Computed values

CaMgAl4 [F-43m] by SOGGA -> electronic DOS in a window of about ±0.4 eV centered on the Fermi energy 0.536 states/eV per atom
V3WCr [C2/m] by HISS -> calculated energy gap 0.00 eV
permingeatite (Cu3SbSe4), Mn-for-Cu substitution (Mn_Cu) (site 2 of 2), substitution level 1/12 by DFT (PBEsol) -> electronic DOS in a window of about ±0.4 eV centered on the Fermi energy 0.417 states/eV per atom, spin polarization near E_F 2.33 %, total spin magnetic moment of the cell 3.693 μB, max. atomic spin moment m_s 3.702 μB
Sn4GeSi3 [R3m], In-for-Sn substitution (In_Sn) (site 1 of 4), substitution level 1/16 by DFT (r2SCAN) -> electronic DOS in a window of about ±0.4 eV centered on the Fermi energy 0.162 states/eV per atom
tetragonal barium peroxide [I4/mmm], Hf-for-Ba substitution (Hf_Ba), substitution level 1/16 by DFT (PBEsol) (remark: doubtful: the cells may differ in a second way, such as a distortion that only some of them made, so their differences needn't come from the stated change) -> calculated largest eigenvalue gap in the neighborhood of the Fermi level 1.536 eV, calculated energy of the lowest unoccupied state relative to the highest occupied state 0.792 eV
Y4Ir2Pd [R-3m], (10-11) surface, 12.3 Å film by r2SCAN+D3(BJ)-ATM -> electronic DOS in a window of about ±0.2 eV centered on the Fermi energy 0.680 states/eV per atom
iron cobalt germanide Fe3Co4Ge2 [P-3m1], (0001) face, 22.1 Å slab by DFT (r2SCAN) -> magnetic moment 1.63 μ_B/atom
Pt-Ag compound Pt2Ag3 [R-3m], Zn-for-Ag substitution (Zn_Ag) (next to 6 Ag and 6 Pt), substitution level 1/21 by rev-vdW-DF2 (remark: doubtful: it includes the strain energy of another functional's geometry) -> substitutional energy -0.73 eV